A Ru atom (bonded to 4 O, and to 2 O of the surface) of intact adsorbed RuO4 on monoclinic ZrO2(-111) hydroxylated to 4.5 bridged OH groups/nm² (coverage = 0.75/nm2) was studied in r2SCAN on r2SCAN+rVV10 geometries (remark: a bond of the surface opens), where its Bader charge of Ru (ground state) equals 2.25 e.
Within DFT-r2SCAN, oxygen replacing tellurium at the intrinsic stacking fault on the (111) plane in zinc telluride (F-43m, #216) (charge state 0) (remark: not checked against measurements) is found to have a segregation energy (on the site nearest the fault plane, negative if bound) of -0.006 eV, a segregation energy (on the lowest site near the fault, negative if bound) of -0.008 eV and a change in the fault energy per 1% of sites (estimated for a dilute random solution) of -0.7 mJ/m².
Within TASK on r2SCAN geometries, Ga-substituted SiGe (F-43m, Si-site dopant fraction 6.25%, dopant concentration 1.5×10²¹ cm⁻³) (periodically doped ordered alloy, neutral impurities, r2SCAN cell parameters from before doping, excluding SOC) (remark: not checked against measurements) is found to have a band velocity relative to the undoped band's (corrected for the array's band folding, at the Fermi surface) of 1, a spectral weight kept by the unfolded band (at the Fermi surface) of 83 %, a share of the band on Ga (at the Fermi surface) of 7.3 % and a share of the band on the replaced atom before doping (at the Fermi surface) of 2.5 %.
Within r2SCAN+rVV10, zinc and niobium co-doped GaN, hexagonal BN-like polymorph with planarity enforced, 33.3% and 16.7% of cation sites respectively (no applied stress, one SQS realization with cell contents Ga24Zn16Nb8N48) is found to have a volume per cation site of 23.15 Å³ and a c/a ratio of 1.389.